We ran HSE on F7KTl2Zn2 (I4/mmm, tetragonal) and found that its calculated direct gap Eg^dir is 5.10 eV, its calculated Eg^SOC is 4.89 eV and its calculated smallest direct gap including spin–orbit coupling (SOC) is 4.89 eV.

We ran r²SCAN on CuGaSc4 (Cm, monoclinic) and found that its copper electric field gradient (Vzz) is 5.07 ×10²¹ V/m², its asymmetry parameter of the electric field gradient at Cu is 0.29, its Cu quadrupolar coupling magnitude is 26.9 MHz, its highest pure quadrupole resonance frequency of copper is 13.7 MHz, its gallium electric field gradient (Vzz) is 7.63 ×10²¹ V/m² and its asymmetry parameter of the electric field gradient at Ga is 0.62.

When NPtSc2Ti (P4/mmm, tetragonal) is calculated with r²SCAN, the DOS(EF) is 0.52 per eV per atom.

When double perovskite HoNbO6Sr2 is calculated with r²SCAN, the energy spacing of the two uppermost valence bands is 0.00 eV.

When BIr (P4/nmm, tetragonal) is calculated with r²SCAN, the V/N is 11 Å^3/atom.

When Sr2FeO3F (P4/nmm) is calculated with r2SCAN+U, the average QTAIM atomic volume of Sr is 16.5 Å³, the average QTAIM atomic volume of Fe is 7.8 Å³, the average QTAIM atomic volume of O is 13.7 Å³ and the average QTAIM atomic volume of F is 16.3 Å³.

We ran r2SCAN+rVV10 on AlCl4Cs (Pnma, orthorhombic) and found that its ΔEf is -2.1 eV per atom.

We ran r2SCAN+rVV10 on Ba2GeTe5 (Pnma, orthorhombic) and found that its average QTAIM atomic volume of Ba is 28.1 Å³, its average QTAIM atomic volume of Ge is 20.6 Å³ and its average QTAIM atomic volume of Te is 41.4 Å³.

When CoO6ScSr2 (C2/m, monoclinic) is calculated with r2SCAN+U, the DOS(EF) is 0.28 per eV per atom.

When Au9Hf (C2/m, monoclinic) is calculated with r²SCAN, the Hf 5d orbital occupancy per atom is 3.1, the Hf 5d-band center vs. EF (occupied states) is -3.54 eV, the Au 5d orbital occupancy per atom is 9.7 and the Au 5d-band center vs. EF (occupied states) is -4.61 eV.

When NiSbTe (Pmn21) is calculated with r²SCAN, the color coordinate L* is 80, the color coordinate a* is -2, the colour coordinate b* is 1 and the C* (CIELAB color) is 2.

We ran r²SCAN on Al9BaCa2 (R-3m, rhombohedral) and found that its spectral position of the reflectivity minimum is 390 nm and its reflectance R(λ_dip) is 63 %.

We ran r²SCAN on AuFrSn2 (Cmcm, orthorhombic) and found that its average QTAIM atomic volume of Fr is 43.1 Å³, its average QTAIM atomic volume of Au is 28.9 Å³ and its average QTAIM atomic volume of Sn is 32.5 Å³.

We ran HSE on Br5ClCs2Mo (Fmm2, orthorhombic) and found that its maximum absolute local magnetic moment on Mo (atomic-sphere integration) is 1.40 Bohr magnetons.

When BIr2Zn (Cmcm, orthorhombic) is calculated with r²SCAN, the B0 is 249 GPa.

When AuBi5Na2O11 (P4/mbm, tetragonal) is calculated with r²SCAN, the average QTAIM atomic volume of Na is 9.0 Å³, the average QTAIM atomic volume of Bi is 18.4 Å³, the average QTAIM atomic volume of Au is 18.1 Å³ and the average QTAIM atomic volume of O is 14.9 Å³.

When NiPSe (Pmn21, orthorhombic) is calculated with r²SCAN, the DOS(EF) is 0.60 per eV per atom.

We ran r²SCAN on RhTa3 (Pm-3n, cubic) and found that its absorptive part of the interband relative permittivity at 3 eV is 16 and its absorptive part of the interband relative permittivity at 5 eV is 9.5.

We ran r2SCAN+U on BaO6SrWY (P-1, triclinic) and found that its maximum integrated spin magnetization within an atomic sphere is 0.43 Bohr magnetons.

We ran r²SCAN on IrRh4Y5 (P4/mmm, tetragonal) and found that its saturation magnetisation μ_0M_s is 0.011 T and its degree of spin polarisation at the Fermi energy is 4 %.

We ran r2SCAN+rVV10 shifted to the HSE06 gap on Cs3PS7Sn (P-1, triclinic) and found that its long-wavelength refractive index is 2.07, its high-frequency dielectric constant is 4.27, its index of refraction at 589 nm is 2.15, its double refraction at long wavelengths is 0.170, its Δn at 589 nm is 0.208 and its Abbe number Vd is 16.

When AsCNbTa (P-6m2, hexagonal) is calculated with r²SCAN, the DOS at the Fermi level (SOC included) is 0.31 per eV per atom.

When HfMn2Se6 (C2/m, monoclinic) is calculated with HSE, the calculated direct gap Eg^dir is 0.63 eV.

When NbO6PuRb (C2, monoclinic) is calculated with r2SCAN+U, the saturation magnetisation μ_0M_s is 0.13 T.